| compound | symmetry | case | method | remark | result |
|---|---|---|---|---|---|
| H2O2 adsorbed on Mo(110)-(2×1)-O with 0.5 ML O in threefold hollows | - | adsorbed without dissociation, 0.89/nm² | rev-vdW-DF2 | not checked against measurements; at best metastable, as a reacted form is lower in r2SCAN+rVV10 | E_ads (negative for stable adsorption) -0.81 eV |
| O on S's site in free-standing monolayer WSSe (Janus 2H) | - | - | rev-vdW-DF2 | not checked against measurements | neutral formation energy from O2 gas and α-S -1.27 eV |
| body-centered cubic sodium | - | r2SCAN-relaxed structure | PBEsol + Boltzmann transport with a constant mean free path | the same calculation in r2SCAN missed its lab check | ordinary R_H (295 K, B → 0) -2.35 ×10⁻¹⁰ m³/C |
| the reaction Ru(cyclo[C(CH(CH2)(CH3))CHCHC(CH3)CHCH])(chd)* → Ru(chd)* + cyclo[C(CH(CH2)(CH3))CHCHC(CH3)CHCH]* on Ru(10-15) | - | chd: 1,3-cyclohexadiene | rev-vdW-DF2 | this method missed its lab check; the barrier may be too low, as DFT didn't follow the whole path | E_a from the adsorbed reactant 0.10 eV |
| isolated Pt adatom on Rh(100) | - | - | r2SCAN+rVV10 | the program warned about an electronic state | d_min(adatom–Rh) at the lowest-energy adsorption site 2.58 Å; vertical adatom height in the most favourable adsorption site, referenced to the clean surface's outermost atom 1.73 Å; net Bader charge at the lowest-energy adsorption site -0.28 e; absolute Hirshfeld spin moment of the adatom at its most stable site 0.00 μB |
| the reaction CHOH* → HCO* + H* on W(110) | - | - | rev-vdW-DF2 | - | transition-state O–H bond length for the bond being broken 1.30 Å; magnitude of the imaginary vibrational wavenumber at the saddle point, slab kept rigid 1431 cm⁻¹; transition-state net Bader charge of the adsorbate -0.98 e; zero-point energy contribution to the forward activation barrier -0.17 eV |
| copper | No. 225 | cleavage along a (100) plane doped with Sn at Cu sites, Γ_Sn = 3.92 nm⁻² (1 per 4 primitive 2D cells), cell charge q = 0, cleaved between atomic planes spaced by 1.79 Å | DFT-r2SCAN | this method missed its lab check | change in relaxed work of separation per Sn atom (bulk-to-surface segregation energy, negative if embrittling) -1.51 eV; relative change in relaxed cleavage energy compared with the pristine crystal -27.2 % |
| cubic yttrium oxide | No. 206 | substitutional S on the O site (S_O) | DFT-HSE06 | an unsure finite-size correction; the host's gap may be too narrow | (6+/4+) thermodynamic transition level above the valence band edge 1.02 eV; (6+/4+) thermodynamic transition level below the conduction band edge 4.64 eV |